1. ordered Hf0.5Zr0.5O2 (Pc), W–Ga defect pair (W_Hf–Ga_Hf), polar orthorhombic phase, Hf and Zr in alternate (001) planes, charge -2, spin 3/2, about C1 symmetry, nucleus: Ga with 6 O at 1.93 to 2.19 Å, part of the defect, 3.52 Å from the atom with the most spin: r²SCAN on HSE06 geometries (remark: the isotropic part lacks core polarization; in a test radical the isotropic part was over 25% off the all-electron value) ⁶⁹Ga isotropic hyperfine coupling 37.9 MHz, b(⁶⁹Ga) (axial hf term, A∥ = a + 2b) 0.62 MHz
2. fluorine interstitial (F_i) in amorphous Ga-Zn oxide with Ga:Zn = 1:2: r²SCAN (remark: a learned potential made the glass; not checked against measurements; a lower hop is often missed; one hop doesn't show how mobile it is) standard deviation over sites of the lowest single-hop barrier for F migration, charge -1 0.33 eV
3. hydroxylated hexagonal La2O3(0001), with 10.0 OH per nm², reaction OH* + aniline → NHPh* + H2O (surface group's replacement), 1.20 nm² cell: ωB97M-V//r²SCAN+rVV10 (remark: not checked against measurements; a higher saddle may lie on the way; a more strongly bound state lies off this path; the barrier may be largely the molecule's release from another site; the product isn't quite the equation's; the saddle covers only part of the step; the saddle may be that of another motion) barrier height referenced to the adsorbed state 1.09 eV, overall reaction barrier, maximum energy rise from any state to a subsequent state, including product desorption 1.67 eV
4. β-phase PbF2(111), ligand transfer F* + Si(CH3)4 → CH3* + SiF(CH3)3, which hands CH3 to a top Pb atom (originally bonded to 7 F), 1.35 nm² supercell: r²SCAN+rVV10 (remark: a surface atom is also pulled from its site; may include a rearrangement of the surface) zero-point vibrational energy correction to the overall reaction energy, separated reactants to separated products 0.00 eV
5. wurtzite zinc monoxide (P6_3mc), Mg–Li defect pair (Mg_Zn–Li_Zn), charge 0, spin 1/2, about Cs symmetry, nucleus: Zn with 4 O at 1.93 to 2.02 Å, 2.02 Å from the atom with the most spin: HSE CQ(⁶⁷Zn) 17.5 MHz, ηQ 0.06, net spin within the atom's Voronoi cell 0.009 electrons, s-projected spin magnetization within the atom's PAW sphere -0.005 electrons, p-orbital spin population in the atom's PAW sphere -0.006 electrons, integrated d spin density inside the atomic PAW sphere 0.022 electrons
6. O interstitial near the Al2SiO5/GaN(0001) interface, 1.3 Å into the GaN from interface 2, the N face, (000-1), of GaN against Al2SiO5, bonded to 4 Ga at charge +2, bonded to 3 Ga at charge -2: HISS (remark: one site in one model; shallow levels aren't counted; includes a wider rearrangement of the stack; the defect moves or rebonds away from this site; its depth differs with its charge) equilibrium charge state with EF = E_VBM of GaN 2 e, stable defect charge state at EF = EC of GaN -2 e
7. H at an O vacancy near the interface of Al-doped HfO2/SiO2 on Si(001), 0.5 Å into the amorphous SiO2 from interface 2, the first interface of SiO2 with HfO2: HSE (remark: one site in one model; includes a wider rearrangement of the stack; not checked against measurements) energy gained by binding H, relative to interstitial H 2.4 Å into a-SiO2, for EF at the Si valence-band edge 0.30 eV, H dissociation energy to an interstitial site 2.4 Å into a-SiO2, EF at the silicon midgap (positive if bound) -0.50 eV
8. monoclinic hafnium(IV) oxide (P2_1/c), Zr–Si defect pair (Zr_Hf–Si_Hf), charge state 0: r²SCAN (remark: such values missed their lab check, which had only other elements) initial-state Hf 4f core-level binding energy shift relative to the pristine crystal for an atom 3.1 Å from the defect center -0.26 eV, initial-state Hf 4f core-level binding energy shift relative to the pristine crystal for an atom 4.1 Å from the defect center -0.36 eV, initial-state Hf 4f core-level binding energy shift relative to the pristine crystal for an atom 4.2 Å from the defect center 0.29 eV